* C11H16N3O8P (P-1, triclinic): HSE06 hybrid DFT calculated least direct gap 2.97 eV, calculated band gap with spin-orbit coupling 2.97 eV
* K3La3S8U (R-3m, rhombohedral): r2SCAN+rVV10 hole mass (in the ab plane) 2.2 m_e
* Si2WZr2 (P4/mbm, tetragonal): r2SCAN meta-GGA electrons per atom (filled shells, Zr 4d) 3.2, band centre from the Fermi level (filled shells, Zr 4d) -2.62 eV, electrons per atom (filled shells, W 5d) 5.1, band centre from the Fermi level (filled shells, W 5d) -2.12 eV, electrons per atom (filled shells, Si 3p) 2.9, band centre from the Fermi level (filled shells, Si 3p) -3.66 eV
* Ba2NbO6Sb (Pmmn, orthorhombic): r2SCAN shifted to the HSE06 gap onset of direct absorption at 1 per μm 3.75 eV, calculated onset above band gap 0.59 eV, onset of direct absorption at 10 per μm 3.91 eV, direct absorption at 589 nm 0.00 per μm, efficiency of an ideal solar cell 0.5 μm thick by direct absorption 0.4 %